{"formula": "Li2Cd3GeTe3Se2S", "sg": "P1", "xc": "r2SCAN+rVV10", "E_f [eV/atom]": -0.70}
{"formula": "Cs2TiMo3O12", "sg": "P1", "xc": "r2SCAN meta-GGA", "E_f [eV/atom]": -2.38}
{"formula": "U8VMo2Tc", "sg": "Imm2", "xc": "r2SCAN+rVV10", "E_f [eV/atom]": -0.03}
{"formula": "Gd2CuMnO6", "sg": "P21/c", "xc": "r2SCAN+U", "E_f [eV/atom]": -2.66}